Computed values

Calculations on Cd4TeSe3 in P-43m with DFT-LDA yield an alloy formation enthalpy from the F-43m parent compounds CdTe and CdSe of 10.75 meV per atom.